{"formula": "Sn3Si5", "sg": "R3m", "case": "at 4 GPa", "xc": "HSE06 hybrid DFT", "V/N [Å3/atom]": 24.0}
{"formula": "Ni2AlSi2", "sg": "P-3m1", "xc": "RPA@PBEsol", "remark": "doubtful: it includes the strain energy of another functional's geometry", "ΔEf [eV atom⁻¹]": -0.33}
{"formula": "BeCdZn2Te4", "sg": "R3m", "xc": "DFT (PBEsol)", "directionally averaged hole effective mass (harmonic mean) [m_e]": 0.256, "G_VRH [GPa]": 22.27, "E_VRH [GPa]": 58.03, "C11 [GPa]": 80.04, "C12 [GPa]": 32.09}
{"formula": "MgScRh4", "sg": "F-43m", "xc": "PET-OMAD-S (machine-learned potential)", "ΔEf [eV atom⁻¹]": -0.48}